Simulation summary

- SrZn4Al (space group Cmmm, #65), compare: mixture: PBEsol band gap in PBEsol 0.00 eV
- CaY5As4 (space group P-3m1, #164), compare: mixture: PBEsol band gap in PBEsol 0.00 eV